First-principles data

Ru(0001) slab with an ordered (2×2) overlayer of O adatoms in threefold hcp positions (¼ monolayer), C atom (bonded to 2 H, N and C; C-N 1.41 Å, C-C 1.51 Å) of intact adsorbed NEt3, coverage 0.99 per nm² by r²SCAN ΔSCF on r²SCAN+rVV10 geometries (remark: its lab check passed, but had no case like this) → C 1s XPS peak position on a Fermi-referenced binding-energy scale calibrated with one measured line 285.17 eV
alpha-quartz SiO2(0001) bearing 9.7 geminal silanol groups per square nanometer, C atom (bonded to 3 H and Al; one of 2 alike) of intact adsorbed AlMe2(OiPr), coverage 0.70 per nm² by HSE06 ΔSCF on r²SCAN+rVV10 geometries (remark: its lab check passed, but had no case like this) → C 1s binding energy (referenced to the vacuum level of the adsorbate-free surface, calibrated to one measured line) 288.60 eV
Si(100)-(2×1), with one H on each dimer atom, C atom (in C2H5O; bonded to 3 H and C) of reacted MeCHO (turned into C2H5O (with H from the slab, on Si)), coverage 0.85 per nm² by HSE06 ΔSCF on r²SCAN+rVV10 geometries (remark: other products may be lower) → C 1s binding energy (referenced to the vacuum level of the adsorbate-free surface, calibrated to one measured line) 289.65 eV
hydroxylated α-Al2O3(0001), with 15.3 bridging OH per nm², C atom (in C10H14IrO4; bonded to H and 2 C; C-C 1.40 Å) of the adsorbed product of the step O-H* + Ir(acac)3 → O-Ir(acac)2* + Hacac, coverage 0.73 per nm² by PBEsol ΔSCF on r²SCAN+rVV10 geometries (remark: its lab check passed, but had no case like this; the product may have lower forms) → C 1s binding energy (referenced to the vacuum level of the adsorbate-free surface, calibrated to one measured line) 288.59 eV
gaseous tetrakis(tert-butoxo)tin (Sn(OtBu)4), C atom (bonded to O and 3 C; one of 4 alike), isolated molecule by HSE06 ΔSCF on r²SCAN+rVV10 geometries → C 1s BE (vs. E_vac, one-point calibration to experiment) 291.82 eV, C 1s core-level shift with respect to C bound to 4 H atoms in gaseous CH4 0.98 eV
hydroxylated m-HfO2(-111) with terminal and bridging OH coverages of 2.3 and 2.3 nm⁻², C atom (in C2H5Zn; bonded to 2 H, C and Zn) of the adsorbed product of the step O-H* + ZnEt2 → O-ZnEt* + C2H6, coverage 0.76 per nm² by PBEsol ΔSCF on r²SCAN+rVV10 geometries (remark: its lab check passed, but had no case like this; the product may have lower forms) → C 1s binding energy (referenced to the vacuum level of the adsorbate-free surface, calibrated to one measured line) 288.81 eV
Ir(111)-(2×2) with 0.25 ML of O in fcc sites, C atom (in CO; bonded to O, and to O of the surface) of reacted dicobalt hexacarbonyl tert-butylacetylene (split into C10H10Co2O4 (on Ir), CO (on Ir and O) and CO2 (with O from the slab, with no bond to the surface)), coverage 0.98 per nm² by PBEsol ΔSCF on r²SCAN+rVV10 geometries (remark: its lab check passed, but had no case like this; other products may be lower) → C 1s XPS peak position on a Fermi-referenced binding-energy scale calibrated with one measured line 288.74 eV
Mo(110) (clean surface), C atom (bonded to H and 2 C, and to 3 Mo of the surface) of intact adsorbed HfCp2Me2, coverage 0.89 per nm² by RPBE ΔSCF on r²SCAN+rVV10 geometries (remark: its lab check passed, but had no case like this; partly dissociated, with a bond stretched by over 18%; at best metastable, as a reacted form is lower) → C 1s XPS peak position on a Fermi-referenced binding-energy scale calibrated with one measured line 284.89 eV
bare CoSi2(111), ending in a Si-Co-Si trilayer, C atom (bonded to 3 H and N; one of 6 alike) of intact adsorbed SiH(NMe2)3, coverage 0.91 per nm² by RPBE ΔSCF on r²SCAN+rVV10 geometries (remark: its lab check passed, but had no case like this; at best metastable, as a reacted form is lower; the hole is probably overscreened in this small cell) → C 1s XPS peak position on a Fermi-referenced binding-energy scale calibrated with one measured line 286.10 eV
bare GaAs(110) surface, C atom (bonded to 3 H and Si; one of 3 alike) of intact adsorbed SiMe3(NMe2), coverage 0.74 per nm² by HSE06 ΔSCF on r²SCAN+rVV10 geometries (remark: its lab check passed, but had no case like this) → C 1s binding energy (referenced to the vacuum level of the adsorbate-free surface, calibrated to one measured line) 289.58 eV
bare Si0.5Ge0.5(100), with buckled dimers (p(2×2)), C atom (in C4H10Al; bonded to 3 H and C; one of 2 alike) of reacted AlEt3 (split into C4H10Al (on Ge) and C2H5 (on Si)), coverage 0.82 per nm² by r²SCAN ΔSCF on r²SCAN+rVV10 geometries (remark: its lab check passed, but had no case like this; one random arrangement of the alloy; other products may be lower) → C 1s binding energy (referenced to the vacuum level of the adsorbate-free surface, calibrated to one measured line) 289.42 eV
Co(0001) (clean surface), C atom (in CH3; bonded to 3 H, and to 3 Co of the surface; one of 2 alike) of reacted Pt(MeCp)Me3 (split into C7H10Pt (on Co) and 2 × CH3 (on Co)), coverage 1.19 per nm² by RPBE ΔSCF on r²SCAN+rVV10 geometries (remark: its lab check passed, but had no case like this; other products may be lower) → C 1s XPS peak position on a Fermi-referenced binding-energy scale calibrated with one measured line 283.66 eV
amorphous Si3N4 with 4.3 NH2 and 4.3 NH per nm², C atom (in C4F5; bonded to F and C, and to N of the surface) of reacted hexafluorobutadiene (split into C4F5 (on N) and F (on Si)), coverage 0.86 per nm² by HSE06 ΔSCF on r²SCAN+rVV10 geometries (remark: its lab check passed, but had no case like this; one small patch, and a learned potential made the glass; the surface is metastable, as it has a lower form; other products may be lower) → C 1s binding energy (referenced to the vacuum level of the adsorbate-free surface, calibrated to one measured line) 292.32 eV
bare amorphous InGaZnO4, C atom (in C2H6N; bonded to 3 H and N; one of 2 alike) of reacted ZrCp(NMe2)3 (split into C9H17N2Zr (on O and Zn) and C2H6N (on Ga)), coverage 0.86 per nm² by HSE06 ΔSCF on r²SCAN+rVV10 geometries (remark: its lab check passed, but had no case like this; one small patch, and a learned potential made the glass; other products may be lower) → C 1s binding energy (referenced to the vacuum level of the adsorbate-free surface, calibrated to one measured line) 291.17 eV
gaseous triisopropylgallium (Ga(iPr)3), C atom (bonded to 3 H and C; one of 6 alike), isolated molecule by HSE06 ΔSCF on r²SCAN+rVV10 geometries (remark: its lab check passed, but lacked some of these elements) → C 1s BE (vs. E_vac, one-point calibration to experiment) 290.17 eV, C 1s core-level shift with respect to C bound to 4 H atoms in gaseous CH4 -0.67 eV
bare NiAl(110), C atom (bonded to 3 F and C; one of 2 alike) of intact adsorbed hexafluoroacetylacetone (enol), coverage 1.08 per nm² by RPBE ΔSCF on r²SCAN+rVV10 geometries (remark: its lab check passed, but had no case like this) → C 1s XPS peak position on a Fermi-referenced binding-energy scale calibrated with one measured line 291.33 eV